{"compound": "Ti2Cl3Br3", "system": "2D sheet, both in-plane lattice constants changed by +0.5%", "method": "PBEsol", "remark": "doubtful", "electron affinity χ [eV]": 5.05}
{"compound": "Sn2Ge2SSe3", "system": "2D sheet, both in-plane lattice constants changed by -0.5%", "method": "HSEsol", "remark": "doubtful", "electron affinity χ [eV]": 3.17}
{"compound": "ZrSnS4", "system": "2D sheet", "method": "PBEsol", "electron affinity χ [eV]": 6.44}
{"compound": "CPH6F", "system": "2D sheet", "method": "r2SCAN", "remark": "doubtful", "electron affinity χ [eV]": 1.81}
{"compound": "HfSe2", "system": "sheet, -1% biaxial strain in its plane", "method": "PBEsol", "electron affinity χ [eV]": 5.55}
{"compound": "molybdenum ditelluride", "system": "2D sheet", "method": "r2SCAN+rVV10", "electron affinity χ [eV]": 3.91}
{"compound": "Hf3ZrSe8", "system": "2D sheet, both in-plane lattice constants changed by +1.5%", "method": "RPBE+SOC", "electron affinity χ [eV]": 4.88}
{"compound": "In5SbSe9", "system": "2D sheet", "method": "LAK", "remark": "doubtful", "electron affinity χ [eV]": 4.94}
{"compound": "copper(I) bromide", "system": "2D sheet, in the CuI lattice", "method": "PBEsol+D3", "electron affinity χ [eV]": 3.18}
{"compound": "Ge3Si3P4As2", "system": "2D sheet, both in-plane lattice constants changed by +2%", "method": "PBE", "electron affinity χ [eV]": 3.85}
{"compound": "SnSSe", "system": "2D sheet, both in-plane lattice constants changed by +1.6%", "method": "PBE", "remark": "doubtful", "electron affinity χ [eV]": 5.74}
{"compound": "CdSeMoO6", "system": "2D sheet, both in-plane lattice constants changed by +3%", "method": "r2SCAN", "electron affinity χ [eV]": 5.27}